Calculated properties

compound & symmetry & functional & result \\
\hline
La$_{2}$NiOsI & P$\bar{6}$m2, hexagonal & r2SCAN & theoretical density 7.95 g/cm^3; atomization energy per atom 5.12 eV/atom; electronic density of states at the Fermi level N(E$_{F}$) 0.70 per eV per atom \\
Lu$_{4}$Hf$_{2}$O$_{7}$N$_{2}$ & C2/m, monoclinic & HSE06 & theoretical E$_{gap}$ 4.38 eV \\
YBiTeI & R-3m & r2SCAN+rVV10 & magnetic moment 0.00 Bohr magnetons per atom \\
gold monochloride (AuCl) & Ibam, orthorhombic & HSE06 & theoretical minimum vertical gap between the valence and conduction bands 3.50 eV \\
Cs2PdBr4 & P4/mmm & optB86b-vdW & theoretical density 4.05 g/cm^3; decomposition energy ΔE$_{d}$ (compound minus competing phases) 23 meV/atom \\
Na$_{4}$FeO$_{5}$ & C2/m, monoclinic & r2SCAN+U & volume per atom 11.4 Å³ per atom \\
Sr$_{2}$ZrReO$_{6}$ & I4/m, tetragonal & r2SCAN & theoretical E$_{gap}$ 0.75 eV \\
NiMnS$_{2}$ & P3m1, trigonal & HSE06 & theoretical E$_{gap}$ 2.36 eV \\
Ni$_{4}$O$_{3}$F$_{2}$ & P$\bar{3}$m1, trigonal & PBE & largest site-resolved magnetic moment 1.50 μ_B; μ$_{0M}$ 0.00 T; energy of the lowest non-ferromagnetic order relative to the ferromagnetic state -210 meV per magnetic atom \\
sodium nickel fluoride (NaNiF$_{3}$) & Pnma, orthorhombic & r2SCAN+U & largest altermagnetic band splitting 0.09 eV; average altermagnetic spin splitting 0.008 eV; energy of the lowest non-altermagnetic order relative to the lowest altermagnetic order 13.1 meV per magnetic atom \\
Be$_{2}$BPS$_{6}$ & C2, monoclinic & HSEsol & theoretical minimum vertical gap between the valence and conduction bands 2.56 eV; theoretical density 2.63 g/cm^3 \\
La$_{3}$Pt$_{2}$Ge$_{5}$ & Cmcm, orthorhombic & r2SCAN & heat of formation -1.02 eV/atom \\
NiBe & Pm-3m & PBE & heat of formation -0.47 eV/atom \\
MgHgO$_{2}$ & R$\bar{3}$m, rhombohedral & HSE06 & magnetic moment 0.00 Bohr magnetons per atom \\
MnFeIn2O6 & P1 & r2SCAN+U & heat of formation -1.85 eV/atom \\
CaScMoO$_{4}$ & Imma, orthorhombic & HSE06 & heat of formation -2.79 eV/atom \\
KLiBe$_{2}$F$_{6}$ & C2/c, monoclinic & r2SCAN & volume per atom 11.1 Å³ per atom \\
Cu2InAlS4 & I-4 & HSE06 & theoretical minimum vertical gap between the valence and conduction bands 2.10 eV; theoretical density 4.11 g/cm^3; decomposition energy ΔE$_{d}$ (compound minus competing phases) 3 meV/atom \\
SrLaCoFeO6 & F-43m & r2SCAN+U & heat of formation -2.40 eV/atom \\
half-Heusler LuPdBi & F$\bar{4}$3m, cubic & r2SCAN+rVV10 & volume per atom 23.7 Å³ per atom \\
cesium aluminum chloride (CsAlCl$_{4}$) & Pnma, orthorhombic & r2SCAN & magnetic moment 0.00 Bohr magnetons per atom \\
KNaO & P$\bar{1}$, triclinic & r2SCAN & decomposition energy ΔE$_{d}$ (compound minus competing phases) 39 meV/atom \\
Cs$_{2}$RbAs & P6$_{3}$/mmc, hexagonal & HSE06 & theoretical E$_{gap}$ 0.49 eV \\
Cs$_{5}$Rb$_{3}$Sn$_{4}$Cl$_{16}$ & Pmc2$_{1}$, orthorhombic & r2SCAN+rVV10 & magnetic moment 0.00 Bohr magnetons per atom \\